Simulation summary

pristine (100) surface of TiN, reaction MoO2Cl2 → MoO2Cl2* (between the inhibitors) at a full inhibitor layer of butylsilane (bound by SiH3(nBu) → SiC4H11* + ½ H2; 5.6 per nm²), surface cell area 1.78 nm² by r2SCAN+rVV10 (remark: not checked against measurements; the reference layer relaxed to a lower form) => reaction energy (from the separated reactants to the adsorbed products) -4.13 eV
W(110) (clean surface), reaction Hf(NMe2)4 → C8H23HfN4* + H* (by C-H scission; Hf(NMe2)4 = tetrakis(dimethylamido)hafnium) at a full inhibitor layer of butyltrihydroxysilane (bound by Si(nBu)(OH)3 → SiC4H11O3* + ½ H2; 5.4 per nm²), less one molecule per cell,, surface cell area 1.48 nm² by rev-vdW-DF2//r2SCAN+rVV10 (remark: not checked against measurements; from a constrained structure, not a true saddle; the reference layer relaxed to a lower form) => transition-state energy (relative to the separated reactants) 4.84 eV, activation barrier (from the adsorbed state) 5.37 eV, shift of the transition-state energy by the inhibitor (inhibited less uninhibited surface, each at its best site) 7.88 eV
amorphous HfO2 surface with an OH density of 6.7 nm⁻², tetrakis(dimethylamido)hafnium adsorbed on a full inhibitor layer of HCOOH (bound by HCOOH + OH* → CHO2* + H2O; 6.7 per nm²), surface cell area 1.19 nm² by r2SCAN+rVV10 (remark: not checked against measurements; one patch of a glass that a learned potential made) => molecular adsorption energy (negative if bound) -1.28 eV
amorphous SiO2 surface with an OH density of 4.1 nm⁻², reaction O-H* + Ru(tmm)(CO)3 → O-Ru(CO)3(tmm·H)* (Ru(tmm)(CO)3 = tricarbonyl(trimethylenemethane)ruthenium) at a full inhibitor layer of octylphosphonic acid (bound by OctPO3H2 + OH* → PC8H18O3* + H2O; 4.1 per nm²), less one molecule per cell,, surface cell area 1.45 nm² by HSE06-D3(BJ)//r2SCAN+rVV10 (remark: not checked against measurements; an unconfirmed saddle; one patch of a glass that a learned potential made; the reference layer relaxed to a lower form; the slab has a lower form) => transition-state energy (relative to the separated reactants) 1.61 eV, activation barrier (from the adsorbed state) 2.15 eV, shift of the transition-state energy by the inhibitor (inhibited less uninhibited surface, each at its best site) 1.49 eV
Cu(111) (clean surface), trihydrido(trimethylamine)aluminium adsorbed on a full inhibitor layer of aniline (bound by aniline → C6H6N* + ½ H2; 5.4 per nm²), surface cell area 1.48 nm² by rev-vdW-DF2//r2SCAN+rVV10 (remark: not checked against measurements) => molecular adsorption energy (negative if bound) -0.31 eV
Ru(0001) (clean surface), reaction [C6H6O3P]* + Ru(tmm)(CO)3 → [C6H6O3P]Ru(tmm)(CO)2* + CO (Ru(tmm)(CO)3 = tricarbonyl(trimethylenemethane)ruthenium) at a full inhibitor layer of phenylphosphonic acid (bound by PhPO3H2 → PC6H6O3* + ½ H2; 1.9 per nm²), 1.57 nm² slab cell, gas phase at 10 Pa by transition-state theory on optB88-vdW//r2SCAN+rVV10 (remark: not checked against measurements; with estimated vibrations) => Arrhenius activation energy of desorption of the gaseous product (250 °C) 0.45 eV, log10 of the rate constant of desorption of the gaseous product in s⁻¹ (250 °C) 10.2